Computed values

non-crystalline Al0.63Y0.37Ox by r²SCAN+rVV10 (remark: a learned potential made the glass) => harmonic vibrational heat capacity per unit mass at 100 K 0.208 kJ/(kg K), harmonic vibrational heat capacity per unit mass at 150 K 0.336 kJ/(kg K), harmonic vibrational heat capacity per unit mass at 200 K 0.443 kJ/(kg K), harmonic vibrational heat capacity per unit mass at 250 K 0.527 kJ/(kg K), harmonic vibrational heat capacity per unit mass at 300 K 0.591 kJ/(kg K), harmonic vibrational heat capacity per unit mass at 400 K 0.676 kJ/(kg K)
Ge₄₇Te₃₆Se₁₇ glass by r²SCAN+rVV10 (remark: a learned potential made the glass) => harmonic vibrational heat capacity per unit mass at 100 K 0.202 kJ/(kg K), harmonic vibrational heat capacity per unit mass at 150 K 0.233 kJ/(kg K), harmonic vibrational heat capacity per unit mass at 200 K 0.246 kJ/(kg K), harmonic vibrational heat capacity per unit mass at 250 K 0.253 kJ/(kg K), harmonic vibrational heat capacity per unit mass at 300 K 0.257 kJ/(kg K), harmonic vibrational heat capacity per unit mass at 400 K 0.261 kJ/(kg K)
amorphous Ta46Ti38Ge16 oxide by r²SCAN+rVV10 (remark: a learned potential made the glass) => harmonic vibrational heat capacity per unit mass at 500 K 0.474 kJ/(kg K), harmonic vibrational heat capacity per unit mass at 600 K 0.492 kJ/(kg K)
non-crystalline Si0.35Al0.31B0.2P0.14O1.81 by r²SCAN+rVV10 (remark: a learned potential made the glass) => harmonic vibrational heat capacity per unit mass at 100 K 0.276 kJ/(kg K), harmonic vibrational heat capacity per unit mass at 150 K 0.431 kJ/(kg K), harmonic vibrational heat capacity per unit mass at 200 K 0.563 kJ/(kg K), harmonic vibrational heat capacity per unit mass at 250 K 0.675 kJ/(kg K), harmonic vibrational heat capacity per unit mass at 300 K 0.770 kJ/(kg K), harmonic vibrational heat capacity per unit mass at 400 K 0.914 kJ/(kg K)
a-Fe0.69B0.17Co0.14 by r2SCAN meta-GGA (remark: a learned potential made the glass) => harmonic vibrational heat capacity per unit mass at 500 K 0.484 kJ/(kg K), harmonic vibrational heat capacity per unit mass at 600 K 0.492 kJ/(kg K)
non-crystalline SnZnInOx (Sn:Zn:In = 53:30:17) by r²SCAN+rVV10 (remark: a learned potential made the glass) => harmonic vibrational heat capacity per unit mass at 100 K 0.174 kJ/(kg K), harmonic vibrational heat capacity per unit mass at 150 K 0.253 kJ/(kg K), harmonic vibrational heat capacity per unit mass at 200 K 0.315 kJ/(kg K), harmonic vibrational heat capacity per unit mass at 250 K 0.361 kJ/(kg K), harmonic vibrational heat capacity per unit mass at 300 K 0.394 kJ/(kg K), harmonic vibrational heat capacity per unit mass at 400 K 0.436 kJ/(kg K)
amorphous Si58Ca42 oxynitride with 18% N by r²SCAN+rVV10 (remark: a learned potential made the glass) => harmonic vibrational heat capacity per unit mass at 100 K 0.275 kJ/(kg K), harmonic vibrational heat capacity per unit mass at 150 K 0.428 kJ/(kg K), harmonic vibrational heat capacity per unit mass at 200 K 0.549 kJ/(kg K), harmonic vibrational heat capacity per unit mass at 250 K 0.646 kJ/(kg K), harmonic vibrational heat capacity per unit mass at 300 K 0.723 kJ/(kg K), harmonic vibrational heat capacity per unit mass at 400 K 0.834 kJ/(kg K)
non-crystalline Zr0.91Y0.09O1.96 by r²SCAN+rVV10 (remark: a learned potential made the glass) => harmonic vibrational heat capacity per unit mass at 500 K 0.541 kJ/(kg K), harmonic vibrational heat capacity per unit mass at 600 K 0.558 kJ/(kg K)
non-crystalline Al0.46La0.38Hf0.16O1.58 by r²SCAN+rVV10 (remark: a learned potential made the glass) => harmonic vibrational heat capacity per unit mass at 500 K 0.477 kJ/(kg K), harmonic vibrational heat capacity per unit mass at 600 K 0.495 kJ/(kg K)
a-Co0.68Si0.2B0.12 by r2SCAN meta-GGA (remark: a learned potential made the glass; some cells are partly ordered) => harmonic vibrational heat capacity per unit mass at 100 K 0.226 kJ/(kg K), harmonic vibrational heat capacity per unit mass at 150 K 0.329 kJ/(kg K), harmonic vibrational heat capacity per unit mass at 200 K 0.392 kJ/(kg K), harmonic vibrational heat capacity per unit mass at 250 K 0.431 kJ/(kg K), harmonic vibrational heat capacity per unit mass at 300 K 0.456 kJ/(kg K), harmonic vibrational heat capacity per unit mass at 400 K 0.486 kJ/(kg K)
non-crystalline Zn0.32Al0.25In0.25Zr0.18O1.43 by r²SCAN+rVV10 (remark: a learned potential made the glass) => harmonic vibrational heat capacity per unit mass at 500 K 0.564 kJ/(kg K), harmonic vibrational heat capacity per unit mass at 600 K 0.583 kJ/(kg K)
amorphous Hf45Si28Mg18Ti9 oxide by r²SCAN+rVV10 (remark: a learned potential made the glass) => harmonic vibrational heat capacity per unit mass at 500 K 0.478 kJ/(kg K), harmonic vibrational heat capacity per unit mass at 600 K 0.499 kJ/(kg K)
amorphous Hf92La8 oxide by r²SCAN+rVV10 (remark: a learned potential made the glass) => harmonic vibrational heat capacity per unit mass at 100 K 0.117 kJ/(kg K), harmonic vibrational heat capacity per unit mass at 150 K 0.172 kJ/(kg K), harmonic vibrational heat capacity per unit mass at 200 K 0.216 kJ/(kg K), harmonic vibrational heat capacity per unit mass at 250 K 0.249 kJ/(kg K), harmonic vibrational heat capacity per unit mass at 300 K 0.273 kJ/(kg K), harmonic vibrational heat capacity per unit mass at 400 K 0.303 kJ/(kg K)
amorphous Si55K30B15 oxide by r²SCAN+rVV10 (remark: a learned potential made the glass) => harmonic vibrational heat capacity per unit mass at 100 K 0.336 kJ/(kg K), harmonic vibrational heat capacity per unit mass at 150 K 0.471 kJ/(kg K), harmonic vibrational heat capacity per unit mass at 200 K 0.581 kJ/(kg K), harmonic vibrational heat capacity per unit mass at 250 K 0.672 kJ/(kg K), harmonic vibrational heat capacity per unit mass at 300 K 0.748 kJ/(kg K), harmonic vibrational heat capacity per unit mass at 400 K 0.866 kJ/(kg K)
amorphous Bi46W40Te14 oxide by r²SCAN+rVV10 (remark: a learned potential made the glass) => harmonic vibrational heat capacity per unit mass at 500 K 0.318 kJ/(kg K), harmonic vibrational heat capacity per unit mass at 600 K 0.328 kJ/(kg K)
non-crystalline In0.75Si0.25O1.63 by r²SCAN+rVV10 (remark: a learned potential made the glass) => harmonic vibrational heat capacity per unit mass at 100 K 0.178 kJ/(kg K), harmonic vibrational heat capacity per unit mass at 150 K 0.259 kJ/(kg K), harmonic vibrational heat capacity per unit mass at 200 K 0.321 kJ/(kg K), harmonic vibrational heat capacity per unit mass at 250 K 0.368 kJ/(kg K), harmonic vibrational heat capacity per unit mass at 300 K 0.404 kJ/(kg K), harmonic vibrational heat capacity per unit mass at 400 K 0.452 kJ/(kg K)
non-crystalline Si0.95Ti0.05Ox by r²SCAN+rVV10 (remark: a learned potential made the glass; the cells have voids) => harmonic vibrational heat capacity per unit mass at 500 K 0.958 kJ/(kg K), harmonic vibrational heat capacity per unit mass at 600 K 1.02 kJ/(kg K)
amorphous Si93N7 at 2.336 g/cm³ by r²SCAN+rVV10 (remark: a learned potential made the glass) => harmonic vibrational heat capacity per unit mass at 100 K 0.288 kJ/(kg K), harmonic vibrational heat capacity per unit mass at 150 K 0.456 kJ/(kg K), harmonic vibrational heat capacity per unit mass at 200 K 0.580 kJ/(kg K), harmonic vibrational heat capacity per unit mass at 250 K 0.666 kJ/(kg K), harmonic vibrational heat capacity per unit mass at 300 K 0.726 kJ/(kg K), harmonic vibrational heat capacity per unit mass at 400 K 0.798 kJ/(kg K)
non-crystalline Te0.59Se0.35Ge0.06 by r²SCAN+rVV10 (remark: a learned potential made the glass) => harmonic vibrational heat capacity per unit mass at 100 K 0.186 kJ/(kg K), harmonic vibrational heat capacity per unit mass at 150 K 0.208 kJ/(kg K), harmonic vibrational heat capacity per unit mass at 200 K 0.218 kJ/(kg K), harmonic vibrational heat capacity per unit mass at 250 K 0.223 kJ/(kg K), harmonic vibrational heat capacity per unit mass at 300 K 0.226 kJ/(kg K), harmonic vibrational heat capacity per unit mass at 400 K 0.228 kJ/(kg K)
a-Mg0.4B0.21Ti0.21Zr0.18 by r2SCAN meta-GGA (remark: a learned potential made the glass; the alloy has partly unmixed) => harmonic vibrational heat capacity per unit mass at 100 K 0.304 kJ/(kg K), harmonic vibrational heat capacity per unit mass at 150 K 0.417 kJ/(kg K), harmonic vibrational heat capacity per unit mass at 200 K 0.485 kJ/(kg K), harmonic vibrational heat capacity per unit mass at 250 K 0.528 kJ/(kg K), harmonic vibrational heat capacity per unit mass at 300 K 0.557 kJ/(kg K), harmonic vibrational heat capacity per unit mass at 400 K 0.590 kJ/(kg K)
non-crystalline Te0.68Sb0.25Ge0.07 by r²SCAN+rVV10 (remark: a learned potential made the glass) => harmonic vibrational heat capacity per unit mass at 500 K 0.202 kJ/(kg K), harmonic vibrational heat capacity per unit mass at 600 K 0.203 kJ/(kg K)
amorphous In45Zn32Ge23 oxide by r²SCAN+rVV10 (remark: a learned potential made the glass) => harmonic vibrational heat capacity per unit mass at 500 K 0.489 kJ/(kg K), harmonic vibrational heat capacity per unit mass at 600 K 0.504 kJ/(kg K)
non-crystalline Si0.42Hf0.32Ge0.26Ox by r²SCAN+rVV10 (remark: a learned potential made the glass; the cells have voids) => harmonic vibrational heat capacity per unit mass at 100 K 0.173 kJ/(kg K), harmonic vibrational heat capacity per unit mass at 150 K 0.256 kJ/(kg K), harmonic vibrational heat capacity per unit mass at 200 K 0.323 kJ/(kg K), harmonic vibrational heat capacity per unit mass at 250 K 0.377 kJ/(kg K), harmonic vibrational heat capacity per unit mass at 300 K 0.420 kJ/(kg K), harmonic vibrational heat capacity per unit mass at 400 K 0.482 kJ/(kg K)
non-crystalline Se0.53Sb0.47 by r²SCAN+rVV10 (remark: a learned potential made the glass) => harmonic vibrational heat capacity per unit mass at 500 K 0.249 kJ/(kg K), harmonic vibrational heat capacity per unit mass at 600 K 0.250 kJ/(kg K)
non-crystalline SnInZnOx (Sn:In:Zn = 67:24:9) by r²SCAN+rVV10 (remark: a learned potential made the glass) => harmonic vibrational heat capacity per unit mass at 100 K 0.160 kJ/(kg K), harmonic vibrational heat capacity per unit mass at 150 K 0.237 kJ/(kg K), harmonic vibrational heat capacity per unit mass at 200 K 0.298 kJ/(kg K), harmonic vibrational heat capacity per unit mass at 250 K 0.343 kJ/(kg K), harmonic vibrational heat capacity per unit mass at 300 K 0.375 kJ/(kg K), harmonic vibrational heat capacity per unit mass at 400 K 0.417 kJ/(kg K)
non-crystalline Ta0.59Sr0.18Zr0.18Si0.05O2.11 by r²SCAN+rVV10 (remark: a learned potential made the glass) => harmonic vibrational heat capacity per unit mass at 100 K 0.148 kJ/(kg K), harmonic vibrational heat capacity per unit mass at 150 K 0.214 kJ/(kg K), harmonic vibrational heat capacity per unit mass at 200 K 0.266 kJ/(kg K), harmonic vibrational heat capacity per unit mass at 250 K 0.304 kJ/(kg K), harmonic vibrational heat capacity per unit mass at 300 K 0.333 kJ/(kg K), harmonic vibrational heat capacity per unit mass at 400 K 0.372 kJ/(kg K)
a-Fe0.46Ni0.3P0.24 by r2SCAN meta-GGA (remark: a learned potential made the glass) => harmonic vibrational heat capacity per unit mass at 100 K 0.253 kJ/(kg K), harmonic vibrational heat capacity per unit mass at 150 K 0.346 kJ/(kg K), harmonic vibrational heat capacity per unit mass at 200 K 0.397 kJ/(kg K), harmonic vibrational heat capacity per unit mass at 250 K 0.427 kJ/(kg K), harmonic vibrational heat capacity per unit mass at 300 K 0.444 kJ/(kg K), harmonic vibrational heat capacity per unit mass at 400 K 0.464 kJ/(kg K)
non-crystalline Se0.42Ge0.34Ga0.24 by r²SCAN+rVV10 (remark: a learned potential made the glass) => harmonic vibrational heat capacity per unit mass at 100 K 0.223 kJ/(kg K), harmonic vibrational heat capacity per unit mass at 150 K 0.272 kJ/(kg K), harmonic vibrational heat capacity per unit mass at 200 K 0.296 kJ/(kg K), harmonic vibrational heat capacity per unit mass at 250 K 0.309 kJ/(kg K), harmonic vibrational heat capacity per unit mass at 300 K 0.316 kJ/(kg K), harmonic vibrational heat capacity per unit mass at 400 K 0.324 kJ/(kg K)
non-crystalline Hf0.7Sr0.3O1.7 by r²SCAN+rVV10 (remark: a learned potential made the glass) => harmonic vibrational heat capacity per unit mass at 100 K 0.137 kJ/(kg K), harmonic vibrational heat capacity per unit mass at 150 K 0.196 kJ/(kg K), harmonic vibrational heat capacity per unit mass at 200 K 0.241 kJ/(kg K), harmonic vibrational heat capacity per unit mass at 250 K 0.273 kJ/(kg K), harmonic vibrational heat capacity per unit mass at 300 K 0.297 kJ/(kg K), harmonic vibrational heat capacity per unit mass at 400 K 0.326 kJ/(kg K)
non-crystalline Zn0.74Al0.18Sn0.08O1.17 by r²SCAN+rVV10 (remark: a learned potential made the glass) => harmonic vibrational heat capacity per unit mass at 500 K 0.597 kJ/(kg K), harmonic vibrational heat capacity per unit mass at 600 K 0.616 kJ/(kg K)
82SiO₂·18ZnO glass by r²SCAN+rVV10 (remark: a learned potential made the glass) => harmonic vibrational heat capacity per unit mass at 500 K 0.876 kJ/(kg K), harmonic vibrational heat capacity per unit mass at 600 K 0.931 kJ/(kg K)
a-Ta0.71Ni0.18Ti0.11 by r2SCAN meta-GGA (remark: a learned potential made the glass) => harmonic vibrational heat capacity per unit mass at 100 K 0.122 kJ/(kg K), harmonic vibrational heat capacity per unit mass at 150 K 0.146 kJ/(kg K), harmonic vibrational heat capacity per unit mass at 200 K 0.157 kJ/(kg K), harmonic vibrational heat capacity per unit mass at 250 K 0.162 kJ/(kg K), harmonic vibrational heat capacity per unit mass at 300 K 0.165 kJ/(kg K), harmonic vibrational heat capacity per unit mass at 400 K 0.169 kJ/(kg K)